Calculated properties

Q: What does rev-vdW-DF2 give for Ru(cyclo[CCHCHCHCHCH])(chd) adsorbed on Ru(0001) precovered with 2.5 CN per nm² (1.59 nm² cell, chd: 1,3-cyclohexadiene)?
A: The nearest-neighbor distance from adsorbate Ru to surface Ru is 2.64 Å, the shortest C-Ru distance (adsorbate C, surface Ru) is 2.18 Å, the longest Ru-C bond length in the adsorbate is 2.39 Å and the longest C-C bond length in the adsorbate is 1.54 Å.